Simulation summary

| compound | symmetry | case | functional | remark | result | experiment |
|---|---|---|---|---|---|---|
| MgCoAu | Amm2 | P = 10 GPa | DFT (PBE) | - | V/N 14.5 Å3/atom | - |
| ZrTiH$_{2}$ | Pm | - | DFT (PBE) | - | d$_{min}$(Zr–first shell) 2.010 Å; longest Zr bond length in the first coordination shell 2.046 Å | - |
| SbAlPAs | Pmm2 | - | DFT (PBEsol) | without LO-TO splitting | maximum zone-center phonon frequency (no LO-TO splitting) 317 cm⁻¹ | - |
| Al2TeSe | - | sheet | DFT (r2SCAN) | doubtful | ionization energy 5.59 eV | - |
| ZnTiI6 | R-3 | - | DFT (PBEsol) | - | direction-averaged hole mass m$_{h}$ (harmonic mean) 0.334 m_0 | - |
| δ3-MoN | - | (0001)-plane biaxial strain: -0.8% | PET-OMat-S (machine-learned potential) | - | elastic strain energy 2.016 meV atom⁻¹; average in-plane stress (σ$_{xx}$ + σ$_{yy}$)/2 (tensile > 0) -4.007 GPa | - |
| Ga$_{4}$Al$_{2}$PAs$_{5}$ | Cm | - | DFT (PBEsol) | - | d$_{min}$(Al–first shell) 2.380 Å; longest Al bond length in the first coordination shell 2.454 Å | - |
| SrCa$_{6}$Ge | P4/mmm | - | DFT (LDA) | - | V/N 32.7 Å3/atom | - |
| CdFeBr$_{4}$ | - | 2D form, same cell size and shape as MnFeBr$_{4}$ | DFT (r2SCAN) | - | work function φ 5.09 eV | - |
| InScZnO$_{4}$ | R3m | - | DFT (LDA) | - | direction-averaged hole mass m$_{h}$ (harmonic mean) 1.878 m_0 | - |
| Li$_{4}$CuAsF$_{3}$ | P6/mmm | +2.25% uniaxial deformation along [0001] | DFT (PBEsol) | doubtful: the cell may not be fully relaxed | unit cell dimension a 5.143 Å; crystal density 3.219 g cm⁻³; average nearest-neighbor distance 2.001 Å; d$_{min}$(Li–first shell) 1.854 Å; longest Li bond length in the first coordination shell 1.854 Å; mean lateral strain ε$_{lat}$ -0.439 % | - |
| rutile SnO$_{2}$ | - | (110)-plane biaxial strain: +2% | AM05 | - | lowest optical phonon frequency at Γ (imaginary shown as negative) 126.3 cm⁻¹ | - |
| ZrMoN$_{2}$ | P-6m2 | - | DFT (PBE) | - | electronic density of states near the Fermi level (within about 0.2 eV) 0.404 states/eV per atom; average v$_{F}$ 4.381 10⁵ m/s | - |
| Ti$_{2}$IrNiSi$_{2}$ | Pmn2$_{1}$ | - | DFT (r2SCAN) | - | unit cell dimension a 3.735 Å; b-axis lattice constant 6.219 Å; unit-cell parameter c 7.130 Å; crystal density 8.078 g cm⁻³; average nearest-neighbor distance 2.434 Å; d$_{min}$(Ir–first shell) 2.346 Å | - |
| HfTa$_{2}$Nb$_{2}$N$_{5}$ | I4mm | (001)-plane biaxial strain: -0.8% | DFT (PBEsol) | - | unit cell dimension a 3.072 Å; unit-cell parameter c 22.40 Å; crystal density 12.51 g cm⁻³; average nearest-neighbor distance 2.173 Å; d$_{min}$(Nb–first shell) 2.179 Å; longest Nb bond length in the first coordination shell 2.387 Å | - |
| PbSrHf$_{2}$O$_{6}$ | Amm2 | - | SevenNet-l3i5 (machine-learned potential) | - | V/N 14.4 Å3/atom | - |
| PbSi$_{4}$C$_{5}$ | I-4 | - | PET-OMat-S (machine-learned potential) | - | bulk modulus K 179 GPa | - |
| Y$_{6}$MoO$_{12}$ | R-3 | - | MACE-MPA-0 (machine-learned potential) | - | Voigt–Reuss–Hill shear modulus 60.39 GPa; polycrystalline Young's modulus (Hill) 157.8 GPa; elastic constant C$_{11}$ 208.6 GPa; elastic constant C$_{12}$ 107.5 GPa; elastic constant C$_{13}$ 86.89 GPa; elastic constant C$_{33}$ 244.2 GPa | - |
| MgCd$_{2}$ZnSe$_{4}$ | I-4 | (001)-plane biaxial strain: +1.2% | DFT (PBE) | - | unit cell dimension a 6.104 Å; unit-cell parameter c 11.85 Å; crystal density 4.742 g cm⁻³; average nearest-neighbor distance 2.560 Å; d$_{min}$(Mg–first shell) 2.597 Å; longest Mg bond length in the first coordination shell 2.597 Å | - |
| TaNbO$_{4}$ | Cmmm | P = 9 GPa | DFT (PBEsol) | - | electronic density of states near the Fermi level (within about 0.2 eV) 0.440 states/eV per atom | - |
| PTeBiSe2 | - | sheet | DFT (PBE) | doubtful | ionization energy 4.77 eV | - |
| TaNb2P3 | I4/mmm | at 4 GPa | AM05 | - | electronic density of states near the Fermi level (within about 0.2 eV) 0.724 states/eV per atom | - |
| Zr2FeLiO6 | Pmm2 | pressure: 8 GPa | hybrid DFT (HSE06) | - | net magnetization 0.50 Bohr magnetons per atom | - |
| AgPd | P3m1 | - | AM05 | - | electronic density of states near the Fermi level (within about 0.2 eV) 0.702 states/eV per atom; average v$_{F}$ 4.416 10⁵ m/s | - |
| Ge$_{2}$V$_{2}$Te$_{5}$ | P-3m1 | - | rSCAN | - | calculated E$_{g}$ 0.00 eV | - |
| Cd$_{2}$Zn$_{3}$S$_{4}$Se | R3m | P = 1.5 GPa | r2SCAN+rVV10 | - | direction-averaged hole mass m$_{h}$ (harmonic mean) 0.367 m_0 | - |
| Zn$_{5}$SSe$_{3}$Te | Imm2 | (001)-plane biaxial strain: +0.8% | Stillinger-Weber (force field) | - | elastic strain energy 1.053 meV atom⁻¹; average in-plane stress (σ$_{xx}$ + σ$_{yy}$)/2 (tensile > 0) 0.908 GPa | - |
| KBiHf$_{2}$O$_{6}$ | Pmm2 | P = 2.5 GPa | DFT (PBEsol) | - | longest K bond length in the first coordination shell 3.528 Å; ΔV/V -1.617 % | - |
| MoS$_{2}$ | - | 2D form, in-plane ε$_{xx}$ = ε$_{yy}$ = -1.6% | SevenNet-l3i5 (machine-learned potential) | - | elastic strain energy 8.043 meV atom⁻¹; average in-plane stress (tensile positive) -2.855 N/m | - |
| MgS | Fm-3m | same cell size and shape as MgSe | DFT (PBE) | - | static dielectric constant κ 53.2 | unstrained MgS (rock salt, Fm-3m): static permittivity 11 |
| HgZnSe$_{2}$ | R3m | - | Stillinger-Weber (force field) | - | lowest optical phonon frequency at Γ (imaginary shown as negative) 56.39 cm⁻¹ | - |
| HfZrMoN$_{3}$ | P3m1 | - | DFT (PBEsol) | - | electronic density of states near the Fermi level (within about 0.4 eV) 0.490 states/eV per atom | - |